Calculated properties

Q: What does HSE12s give for a hexagonal AlTi2(10-10) slab (P63/mmc, No. 194) (thickness t = 7.8 Å) (remark: doubtful: it includes the strain energy of another functional's geometry)?
A: The E_surf is 2.52 J/m².

Task: estimate the DFT-PBEsol result for the (010) surface of CuInGa3 (P21/m) (7.8 Å film).
Answer: E_surf 0.78 J/m²

Q: What does MACE-MPA-0 (machine-learned potential) give for a tetragonal Fe5Pd2Pt3(101) slab (P4/mmm, No. 123) (thickness t = 10.6 Å)?
A: The E_surf is 1.94 J/m².

Task: estimate the DFT-PBEsol result for the (110) surface of MgSc3Ni2 (P4/mmm) (4.4 Å film).
Answer: E_surf 1.21 J/m²